First-principles data

scalar-relativistic CCSD(T) predicts that a pair of neutral O and Nb atoms in vacuum (lowest electronic state found, classical scattering, repulsive part of the potential, vs. center-of-mass energy) (remark: not checked against measurements) has a cross section for momentum transfer at an energy of 100 eV of 2.50 Å², a cross section for momentum transfer at an energy of 300 eV of 1.58 Å² and a cross section for momentum transfer at an energy of 1000 eV of 0.793 Å².

scalar-relativistic ωB97M-V gives an isolated pair of neutral K and Ti atoms (lowest electronic state found, classical scattering by the repulsive part of the potential, by centre-of-mass energy) (remark: not checked against measurements) a cross section for momentum transfer at an energy of 100 eV of 3.48 Å², a cross section for momentum transfer at an energy of 300 eV of 1.96 Å², a cross section for momentum transfer at an energy of 1000 eV of 0.957 Å² and a cross section for momentum transfer at an energy of 3000 eV of 0.434 Å².